Formula; Space group; System; Method; Remark; Result
wurtzite AlN; P63mc; Se on N's site, charge +1, no free-carrier scattering, 1e20 defects/cm³; PBEsol (partly with r²SCAN force constants) + T-matrix and Boltzmann transport; "the same calculation in r2SCAN missed its lab check on dopants that give free carriers; the defect's scattering is probably a little low"; "lattice thermal conductivity at 300 K (perpendicular to c) 119 W/(m K); lattice thermal conductivity at 300 K (along c) 117 W/(m K)"
Ir(CO)2(NO) → Ir(CO)(NO) + CO (gas phase); -; -; PBE0-D3(BJ)//ωB97X-D3(BJ); not checked against measurements; bond dissociation energy at 0 K 1.77 eV
YRu2Si2; I4/mmm, #139; -; LAK; not checked against measurements; "ballistic conductance per area (across the (001) plane) 0.675 ×10¹⁵ S/m²; ballistic conductance per area (across the (100) plane) 0.524 ×10¹⁵ S/m²; ballistic conductance per area (across the (110) plane) 0.497 ×10¹⁵ S/m²; ballistic conductance per area (across the (101) plane) 0.554 ×10¹⁵ S/m²; ballistic conductance per area (across the (111) plane) 0.502 ×10¹⁵ S/m²; ballistic conductance per area (mean over all planes) 0.571 ×10¹⁵ S/m²"
bare Mo(110); -; "reaction [C4H10O3P]* + Mo(CO)6 → [C4H10O3P]Mo(CO)5* + CO at a full inhibitor layer of butylphosphonic acid (bound by BuPO3H2 → PC4H10O3* + ½ H2; 5.9 per nm²), 1.54 nm² cell, gas at 10 Pa"; transition-state theory on r²SCAN+rVV10; "not checked against measurements; from a constrained structure, not a true saddle; with estimated vibrations"; "Arrhenius activation energy of the reaction from the adsorbed state (250 °C) 6.15 eV; log10 of the prefactor of the reaction from the adsorbed state in s⁻¹ (250 °C) 9.0; log10 of the rate constant of the reaction from the adsorbed state in s⁻¹ (250 °C) -50.3; log10 of the reaction probability per collision (250 °C) -64.2"
Ti(CH3NCH2)(N(CH3)2) adsorbed on Si-terminated C54-TiSi2(111); -; -; RPBE//rev-vdW-DF2; the same calculation in rev-vdW-DF2 missed its lab check; formation energy (against Ti(s), CH4(g), NH3(g) and H2(g)) 3.91 eV
wurtzite Ga0.75Sc0.25N with Lu on 16.7% of the cation sites; -; stress-free, one quasi-random Ga28Sc12Lu8N48 cell, uniform polarization reversal through the layered hexagonal structure; DFT-LDA; "the same calculation in r2SCAN+rVV10 missed its lab check; real films switch at far lower fields"; "intrinsic coercive field from the path's steepest slope (forward) 13.5 MV/cm; intrinsic coercive field from the path's steepest slope (backward) 14.0 MV/cm"
a-InGaZnO4 (cooling rate 3 K/ps); -; "Zn atom (bonded to 4 O; 2.66 Å from the defect) at an O vacancy holding one H (charge +1; as H on metal; the missing O was bonded to 3 In and 1 Zn; nearest metals In at 2.1 Å, In at 2.1 Å, In at 2.5 Å, Zn at 2.7 Å and Ga at 3.1 Å)"; HSE06 on r²SCAN geometries; "such values missed their lab check; a learned potential made the glass"; quadrupole coupling C_Q of ⁶⁷Zn 22.0 MHz
Ta + Re system (two neutral atoms in free space); -; head-on approach along the lowest potential curve found, at the stated c.m. energy; scalar-relativistic ωB97M-V; not checked against measurements; "distance of closest approach (at 300 eV) 0.976 Å; distance of closest approach (at 1000 eV) 0.756 Å; distance of closest approach (at 3000 eV) 0.577 Å"
hydroxylated α-cristobalite SiO2(101) (single silanols, 4.9 OH/nm²); -; "C atom (bonded to H, 2 C and Mg; one of 8 alike) of intact adsorbed Mg(EtCp)2, adsorption density 0.61 nm⁻²"; HSE06 ΔSCF on r²SCAN+rVV10 geometries; not checked against measurements; core-level C 1s binding-energy shift (relative to C bonded to H, 2 C and Mg in gaseous Mg(EtCp)2, 1.42, 1.42 and 2.32 Å from its heavy neighbours) -0.96 eV
monoclinic hafnium oxide; P2_1/c, #14; carbon on the oxygen site (CO), on O bonded to 4 Hf at 2.20 Å on average, magnetization 1 μB per cell at charge +1 and 0 μB per cell at charge 0, not the lowest-energy form at charge +1; HSE06 + one-dimensional multiphonon theory; "one charge is never the lowest (negative U); the host also self-traps holes; such values missed their lab check badly, and real capture can be far faster"; "direct multiphonon capture cross-section at 300 K (hole capture at charge 0) 9.5e-23 cm²; direct multiphonon capture cross-section at 150 K (hole capture at charge 0) 8.6e-24 cm²; direct multiphonon capture cross-section at 450 K (hole capture at charge 0) 9.6e-22 cm²; direct multiphonon capture coefficient at 300 K (hole capture at charge 0) 6.3e-16 cm³/s; activation energy of the capture cross-section near 300 K (hole capture at charge 0) 0.13 eV"
Y_Zr–V_O pair at the 180° domain wall lying in the (100) plane of the polar o-phase (Pca2₁) of ZrO2; -; with the tetragonal pattern reversed and the polar layers in register, charge +1, defect at (0, 0, 0) and (0.25, -0.25, -0.25) of the non-polar parent's cell, 3-fold O site, one defect per 51 Å² of wall, wall moving with oxygen crossing the cation plane; r²SCAN on r²SCAN+rVV10 geometries; not checked against measurements; barrier for the same area of wall without the defect 0.071 eV
free-standing TiO2 in the rutile structure (P42/mnm, (001) slab, thickness = 10 cation layers); -; 2×2 surface unit cell, area 84 Å², H2O adsorbed on both sides, 4 on each; r²SCAN+rVV10; this method missed its lab check; "surface energy (mean of both faces, relative to the crystal and free H2O at 0 K) 0.5 J/m2; energy change from the bare film (per H2O taken up, negative if favorable) -1.574 eV"
wz-Al0.67Sc0.33N:Mg,Ti with 8.33% Mg and 8.33% Ti as percentages of all cation sites; -; fully relaxed, single Al24Sc16Ti4Mg4N48 SQS; r²SCAN+rVV10; -; "mean Born effective charge of Mg (perpendicular to c) 1.88 e; mean Born effective charge of Mg (along c) 2.11 e; mean Born effective charge of N (perpendicular to c) -2.81 e; mean Born effective charge of N (along c) -3.02 e"
aqueous-phase reaction in which the HO2⁻ anion oxidizes the Si-H bond of a Si(SiH3)2F-H cluster used to model silicon; -; 3 additional explicit water molecules, 1 M etchant, stepwise oxidation; LC-ωPBE-D3(BJ)/SMD//B3LYP-D4; this method missed its lab check; "Gibbs energy of the reactant complex relative to the separated reactants (25 °C) 8.5 kJ/mol; Gibbs energy of the intermediate relative to the separated reactants (adduct, 25 °C) -23.2 kJ/mol; Gibbs energy of the second transition state relative to the separated reactants (H-O forms, Si-H breaks, O-O breaks and H transfer, 25 °C) 61.4 kJ/mol; Gibbs energy of the product complex relative to the separated reactants (25 °C) -448.4 kJ/mol"
Gd-doped wurtzite GaN with Gd on 41.7% of cation sites; -; fully relaxed, one Ga28Gd20N48 SQS, uniform switching through the layered hexagonal (P6_3/mmc) structure; DFT (PBEsol); not checked against measurements; "switching barrier 186.3 meV per formula unit; energy of the reversed state relative to the start, with the dopants left in place -8.5 meV per formula unit"
hydroxylated α-Al2O3(0001) surface with 15.3 bridging OH groups per nm²; -; "band of the O-H stretch of OH bonded to two Al (the lower in wavenumber of 2 such; one mode per cell) at the reacting site before the step O-H* + SiH2Cl2 → O-SiH2Cl* + HCl, supercell cross-section 1.4 nm²"; r²SCAN+rVV10; not checked against measurements; infrared intensity (per cell, field normal to the surface) 7.3 km/mol